Computed values

PET-OMat-S (machine-learned potential) gives rhombohedral NbZrCN (R3m, #160) (+2% (0001) biaxial strain, out-of-plane dimension fixed) a total energy per atom referenced to zero strain of 17.46 meV/atom and an average in-plane stress (tensile positive) of 11.21 GPa.

PET-MAD-S 1.6 (machine-learned potential) predicts that a freestanding sheet of NbHfSe$_{4}$ (uniaxial strain of +0.5% in the sheet plane, transverse to the shortest primitive vector) has a total energy per atom referenced to zero strain of 0.172 meV/atom and a σ$_{2D}$ (uniaxial, tensile positive) of 0.297 N/m.

PET-OMAD-S (machine-learned potential) predicts that fluorite-type platinum dialuminide (biaxially strained by -2% in the (001) plane) has a total energy per atom referenced to zero strain of 6.540 meV/atom and an average in-plane stress (tensile positive) of -2.839 GPa.

SevenNet-0 (machine-learned potential) gives Co4NiSi10 (R-3m) (+2% biaxial strain in the (0001) plane) a total energy per atom referenced to zero strain of 5.285 meV/atom and an average in-plane stress (tensile positive) of 3.487 GPa.

DFT-PBEsol predicts that tetragonal Ti$_{2}$PbBaO$_{6}$ (P4/mmm, #123) (biaxially strained by -1% in the (110) plane) has a total energy per atom referenced to zero strain of 3.107 meV/atom and an average in-plane stress (tensile positive) of -3.863 GPa.

PET-MAD-S 1.6 (machine-learned potential) gives a freestanding sheet of WSeTe (uniaxial ε = -0.5% along the shortest lattice translation) a total energy per atom referenced to zero strain of 0.207 meV/atom and a σ$_{2D}$ (uniaxial, tensile positive) of -0.392 N/m.

rigid-ion Morse (force field) predicts that rhombohedral ordered ZnSn$_{0.5}$Ge$_{0.5}$O$_{3}$ (R3, #146) (-1% [0001] uniaxial strain) has a total energy per atom referenced to zero strain of 0.764 meV/atom and a longitudinal stress in uniaxial tension (+) or compression (−) of -2.345 GPa.

SCC-DFTB (tight binding) predicts that 4H diamond (C) (P63/mmc) (+1.6% uniaxial strain along [0001]) has a total energy per atom referenced to zero strain of 6.114 meV/atom and a longitudinal stress in uniaxial tension (+) or compression (−) of 21.14 GPa.

DFT (r2SCAN) gives BaSrHf2O6 (P4/mmm) (+1.5% biaxial strain in the (001) plane) (remark: doubtful) a total energy per atom referenced to zero strain of 7.337 meV/atom.

DFT-PBE gives trigonal ordered Sn$_{0.2}$Si$_{0.8}$C (P3m1, #156) (biaxially strained by +0.5% in the (11$\bar{2}$0) plane) a total energy per atom referenced to zero strain of 0.825 meV/atom and an average in-plane stress (tensile positive) of 2.317 GPa.

vdW-DF-cx gives Cd2PCl (R3m) (+0.8% biaxial strain in the (0001) plane) a total energy per atom referenced to zero strain of 1.026 meV/atom and an average in-plane stress (tensile positive) of 0.780 GPa.

DFT (LDA) gives monoclinic ordered Sb$_{2}$Te$_{1.5}$Se$_{1.5}$ (Cm, #8) (biaxially strained by -1.5% in the (001) plane) a total energy per atom referenced to zero strain of 2.858 meV/atom and an average in-plane stress (tensile positive) of -1.059 GPa.

DFT (LDA) predicts that rock-salt indium(III) nitride (strained +2.25% in shear between [110] and [001]) has a total energy per atom referenced to zero strain of 2.515 meV/atom and a τ of 2.891 GPa.

PET-OMAD-S (machine-learned potential) gives monoclinic lithium hafnate (Li$_{2}$HfO$_{3}$) (C2/m, #12) (biaxially strained by +3% in the (001) plane) a total energy per atom referenced to zero strain of 17.71 meV/atom and an average in-plane stress (tensile positive) of 8.425 GPa.

MACE-MPA-0 (machine-learned potential) gives ψ-In$_{2}$Au$_{3}$ (biaxially strained by -1% in the (0001) plane) a total energy per atom referenced to zero strain of 1.409 meV/atom and an average in-plane stress (tensile positive) of -1.024 GPa.

DFT (r2SCAN) gives beta-quartz silicon dioxide (biaxially strained by -1.2% in the (10$\bar{1}$0) plane) a total energy per atom referenced to zero strain of 3.003 meV/atom and an average in-plane stress (tensile positive) of -2.692 GPa.

MACE-MPA-0+D3(BJ) (machine-learned potential) predicts that monoclinic BiSb$_{3}$Se$_{2}$Te$_{3}$S (Cm, #8) (strained +1.2% in shear between [010] and [100]) has a total energy per atom referenced to zero strain of 0.273 meV/atom and a τ of 0.248 GPa.

PET-MAD-S 1.6 (machine-learned potential) predicts that orthorhombic Si$_{8}$CGe$_{7}$ (Amm2, #38) (-2% [100] uniaxial strain) has a total energy per atom referenced to zero strain of 3.484 meV/atom and a longitudinal stress in uniaxial tension (+) or compression (−) of -2.884 GPa.

GFN1-xTB (tight binding) predicts that CuPt-ordered Ga2PAs (R3m) (-1% biaxial strain in the (0001) plane) has a total energy per atom referenced to zero strain of 2.122 meV/atom and an average in-plane stress (tensile positive) of -1.470 GPa.

PET-MAD-S 1.6+D3(BJ) (machine-learned potential) gives triclinic vanadium(V) oxide (V$_{2}$O$_{5}$) (P$\bar{1}$, #2) (biaxially strained by +3% in the (100) plane) a total energy per atom referenced to zero strain of 17.28 meV/atom and an average in-plane stress (tensile positive) of 7.207 GPa.

GFN1-xTB (tight binding) predicts that trigonal ordered Hf$_{0.25}$Zr$_{0.75}$Se$_{2}$ (P$\bar{3}$m1, #164) (biaxially strained by +0.5% in the (0001) plane) (remark: doubtful: it relaxed to a cell whose proportions differ from the given one's by over 8%) has a total energy per atom referenced to zero strain of 0.382 meV/atom and an average in-plane stress (tensile positive) of 0.475 GPa.

DFT (LDA) gives rhombohedral SnHfCs$_{4}$Cl$_{12}$ (R$\bar{3}$m, #166) (biaxially strained by -3% in the (10$\bar{1}$0) plane) a total energy per atom referenced to zero strain of 7.036 meV/atom and an average in-plane stress (tensile positive) of -1.474 GPa.

PET-OMAD-S (machine-learned potential) predicts that orthorhombic PtIr$_{3}$ (Cmmm, #65) (under uniaxial strain of +2.4% in the [100] direction, other dimensions fixed) has a total energy per atom referenced to zero strain of 12.87 meV/atom and a longitudinal stress in uniaxial tension (+) or compression (−) of 11.60 GPa.

rigid-ion Morse (force field) gives monoclinic zirconium dioxide (biaxially strained by -0.8% in the (010) plane) a total energy per atom referenced to zero strain of 1.165 meV/atom and an average in-plane stress (tensile positive) of -2.082 GPa.